Simulation summary

According to r²SCAN, the barium cadmium phosphide BaCd2P2 (space group P-3m1, no. 164) has a formation energy per atom of -0.76 eV/atom.
According to r²SCAN, the erbium copper antimonide Er3Cu3Sb4 (space group I-43d, no. 220) has a formation energy per atom of -0.81 eV/atom.
According to r²SCAN, the yttrium iridium oxide Y2IrO6 (space group P2_12_12_1, no. 19) has a formation energy per atom of -2.50 eV/atom.
At the r2SCAN+rVV10 level, LaPtIn (space group P-62m) shows a formation energy per atom of -1.09 eV/atom.
At the r2SCANh level, Zn7BeTe8O32 (space group C2) shows a formation energy per atom of -1.28 eV/atom.
At the r2SCAN+U level, the cobalt oxide CoO2 (space group Pnnm, no. 58) shows a formation energy per atom of -0.89 eV/atom.
At the r²SCAN level, the lithium niobium oxide LiNb3O8 (space group P2_1/c, no. 14) shows a formation energy per atom of -2.86 eV/atom.
At the r2SCAN+U level, the manganese vanadium oxide Mn7V5O16 (space group P-1, no. 2) shows a formation energy per atom of -2.27 eV/atom.
According to r2SCAN+U, Rb2VO3 (space group Cmce) has a formation energy per atom of -2.22 eV/atom.
At the r²SCAN level, CaSnF6 (space group R-3) shows a formation energy per atom of -3.33 eV/atom.
At the r2SCAN+rVV10 level, the zirconium sulfide ZrS2 (space group R-3m, no. 166) shows a formation energy per atom of -1.77 eV/atom. Measurements on ZrS2 (α, P-3m1) find a formation enthalpy of -577.39 kJ/mol (298 K).
At the r2SCAN+rVV10 level, the copper indium oxide Cu3InO6 (space group Cmmm, no. 65) shows a formation energy per atom of -0.95 eV/atom.
At the r²SCAN level, Tl2I3O9 (space group P-1, no. 2) shows a formation energy per atom of -0.49 eV/atom.
According to r2SCAN+rVV10, the La-Cu compound La3Cu11 (space group Immm, no. 71) has a formation energy per atom of -0.12 eV/atom.
At the r²SCAN level, ZrB (space group R-3m) shows a formation energy per atom of -0.76 eV/atom.
According to r²SCAN, Ga2MgGeN4 (space group I-42m, no. 121) has a formation energy per atom of -0.66 eV/atom.
At the r2SCAN+rVV10 level, Cd3W(H2PO3)8·4H2O (space group P1, no. 1) shows a formation energy per atom of -1.40 eV/atom.
According to r2SCAN+rVV10, the zinc beryllium telluride ZnBe3Te4 (space group I-42m, no. 121) has a formation energy per atom of -0.47 eV/atom.
According to r2SCAN+rVV10, the Cs-Hg-Bi compound Cs3Hg6Bi (space group R3m, no. 160) has a formation energy per atom of -0.30 eV/atom.
According to r²SCAN, the yttrium gallium silicide Y3Ga3Si (space group Imm2, no. 44) has a formation energy per atom of -0.79 eV/atom.
According to r²SCAN, the Y-Mg compound Y3Mg (space group P6_3/mmc, no. 194) has a formation energy per atom of 0.00 eV/atom.
According to r²SCAN, Al35WN36 (space group Cm) has a formation energy per atom of -1.54 eV/atom.
At the HSE level, the strontium tantalum oxide SrTa2O6 (space group Pnma, no. 62) shows a formation energy per atom of -3.13 eV/atom.
According to r²SCAN, Ga7Al24RuN32 (space group Cm) has a formation energy per atom of -1.30 eV/atom.